DFT results

compound & space group & case & theory & substitution energy [eV] \\
\hline
Ga$_{3}$N$_{2}$P & Imm2, No. 44 & Te$_\text{P}$ defect, site fraction 1/5 & PET-MAD-S 1.6+D3(BJ) (machine-learned potential) & 1.59 \\